{"formula": "Na2AgCl3", "sg": "I4/mmm", "xc": "TASK", "m_h* (harmonic average over directions) [mₑ]": 0.820}
{"formula": "tetragonal antiperovskite Li2HOCl", "xc": "DFT-LDA", "m_h* (harmonic average over directions) [mₑ]": 1.217, "Voigt–Reuss–Hill shear modulus [GPa]": 19.97, "Hill-averaged Young's modulus [GPa]": 51.52, "C11 [GPa]": 75.83, "C12 [GPa]": 59.06}
{"formula": "SrZnOTe", "sg": "#36", "xc": "GGA-PBEsol", "m_h* (harmonic average over directions) [mₑ]": 0.331, "Voigt–Reuss–Hill shear modulus [GPa]": 22.76, "Hill-averaged Young's modulus [GPa]": 59.57, "isotropic Poisson ratio (VRH)": 0.309, "v_L (polycrystal) [km/s]": 3.927}
{"formula": "KRb3Na2Ir2Br12", "sg": "Cm", "xc": "r²SCAN", "remark": "doubtful", "m_h* (harmonic average over directions) [mₑ]": 2.597}
{"formula": "KLi2LaI6", "sg": "R3", "xc": "GGA-PBEsol", "remark": "doubtful", "m_h* (harmonic average over directions) [mₑ]": 1.021}
{"formula": "Zn3SeTe2", "sg": "#9", "xc": "DFT-LDA", "m_h* (harmonic average over directions) [mₑ]": 0.187}
{"formula": "TiGeTe4", "sg": "#36", "case": "freestanding sheet, 1-layer", "xc": "r2SCAN+D3(BJ)", "m_h* (harmonic average over directions) [mₑ]": 0.214}
{"formula": "SnGe2SiO8", "sg": "#10", "xc": "vdW-DF3-opt1", "m_h* (harmonic average over directions) [mₑ]": 1.469}
{"formula": "Ca4H7F", "sg": "#215", "xc": "TM", "m_h* (harmonic average over directions) [mₑ]": 0.391, "median photon energy hν for optical transitions [eV]": 6.523, "mixing energy relative to CaF2 and CaH2 in the Fm-3m structure [meV atom⁻¹]": -1.507}
{"formula": "SrPb2Te2Se", "sg": "Immm", "xc": "mTASK", "m_h* (harmonic average over directions) [mₑ]": 0.199}
{"formula": "InGaB4As6", "sg": "#8", "xc": "SCAN", "m_h* (harmonic average over directions) [mₑ]": 0.212}
{"formula": "ZrF4", "sg": "Ccce", "case": "sheet, 1 layer", "xc": "r2SCAN+D3(BJ)-ATM", "m_h* (harmonic average over directions) [mₑ]": 1.935}